Simulation summary

Compound  System  Method  Shortest bond length O-Ru [Å]  Longest bond length O-Ru [Å]  Bond length O-Hf (to the adsorbate) [Å]
(2×2)-O/Ru(0001) (0.25 ML, hcp hollow)  surface O atom (bonded to 3 Ru, and to Hf of the adsorbate; 0.1 Å above the adsorbate-free surface's top heavy atom) beside intact adsorbed Hf(NEtMe)4, coverage 0.57 per nm²  r²SCAN+rVV10  1.99  2.10  2.10